According to mBEEF, a Pt-for-Co substitution (PtCo) in Ta2CoSi2 [C2/m, No. 12] (1 in 6) (remark: doubtful: it includes the strain energy of another functional's geometry) has a substitution energy of 0.04 eV.

At the PET-OMAD-S (machine-learned potential) level, Sr substituting for Ca in Ca2LaIn9 [P4/mmm] (1 in 4) shows a substitution energy of 0.16 eV.

According to r2SCAN, a Ru-for-Ti substitution (RuTi) (next to 4 C and 2 N) in HfTi3C2N2 [P4/mmm, No. 123] (1 in 12) has a substitution energy of 4.03 eV.

According to r2SCAN, a Zn-for-Tl substitution (ZnTl) in YbPdTl [P31m, No. 157] (1 in 9) has a substitution energy of 0.00 eV.

According to HSE06, S substituting for F (next to 1 Zn) in Fr2ZnF4 [I4/mmm] (1 in 20) (remark: doubtful: it includes the strain energy of another functional's geometry) has a substitution energy of 5.53 eV.

According to PBEsol, a S-for-O substitution (SO) (next to 2 H and 1 Se) in CaH4SeO6 [C2/c, No. 15] (1 in 12) has a substitution energy of 2.32 eV.

At the SevenNet-l3i5 (machine-learned potential) level, Ga substituting for In in Ag5In [R32] (1 in 4) shows a substitution energy of 0.12 eV.

At the optB88-vdW level, a Fe-for-Ni substitution (FeNi) in PdCo2NiGe2 [P3m1, No. 156] (1 in 6) (remark: doubtful: it includes the strain energy of another functional's geometry) shows a substitution energy of 0.63 eV.

According to WC, an Au-for-Ni substitution (AuNi) in NiAl2O4 [I41/amd, No. 141] (1 in 4) (remark: doubtful: it includes the strain energy of another functional's geometry) has a substitution energy of 2.92 eV.

At the PBEsol level, Te substituting for P in MgNiP [P63/mmc] (1 in 8) shows a substitution energy of 1.15 eV.

According to LDA, Ga substituting for Ca in Ca2Ta2O7 [Fd-3m] (1 in 8) (remark: doubtful: it includes the strain energy of another functional's geometry) has a substitution energy of 4.99 eV.

According to r2SCAN, a Ga-for-Ge substitution (GaGe) (next to 6 Hf and 3 Pd) in HfPdGe [P31m, No. 157] (1 in 9) has a substitution energy of 0.44 eV.

According to HSE06, a Mn-for-Co substitution (MnCo) (next to 4 B, 2 Co and 9 Ni) in FeCo4Ni3B4 [Amm2, No. 38] (1 in 12) (remark: doubtful: it includes the strain energy of another functional's geometry) has a substitution energy of -0.16 eV.

At the r2SCAN-L level, a Sb-for-Mo substitution (SbMo) in TaMoN [P4/nmm, No. 129] (1 in 8) (remark: doubtful: it includes the strain energy of another functional's geometry) shows a substitution energy of 2.86 eV.

According to MS1, Cd substituting for Sn in Sr2SnO4 [Cmce] (1 in 4) (remark: doubtful: it includes the strain energy of another functional's geometry) has a substitution energy of 5.36 eV.

At the r2SCAN level, an Au-for-Cu substitution (AuCu) in Zr2CuS4 [I41/amd, No. 141] (1 in 4) shows a substitution energy of 1.10 eV.

According to PET-OMAD-S (machine-learned potential), a Cu-for-Mg substitution (CuMg) in ordered Mg0.25Hg0.75S [P-43m, No. 215] (1 in 4) has a substitution energy of 2.64 eV.

According to r2SCAN, a Pb-for-Cd substitution (PbCd) in zinc-blende CdSe [F-43m, No. 216] (1 in 16) has a substitution energy of 0.89 eV.

According to PBEsol, a Se-for-B substitution (SeB) in TiB [Pnma, No. 62] (1 in 16) has a substitution energy of 1.09 eV.

At the HSE06 level, an As-for-S substitution (AsS) in Ag2HgGeSTe3 [Cm, No. 8] (1 in 4) shows a substitution energy of 1.28 eV.

According to r2SCAN, an As-for-Nb substitution (AsNb) in KNbO3 [Pm, No. 6] (1 in 6) has a substitution energy of 7.02 eV.

According to PET-OMat-S (machine-learned potential), a Ni-for-Mn substitution (NiMn) in Li2MnBr5 [Cm, No. 8] (1 in 4) has a substitution energy of 1.83 eV.

At the SOGGA11 level, P substituting for O in Eu2OI2 [Ibam] (1 in 6) (remark: doubtful: it includes the strain energy of another functional's geometry) shows a substitution energy of 2.80 eV.

At the PBEsol level, a Sn-for-Ti substitution (SnTi) (next to 3 C) in Ti5Al2C2N [R-3m, No. 166] (1 in 20) shows a substitution energy of 4.03 eV.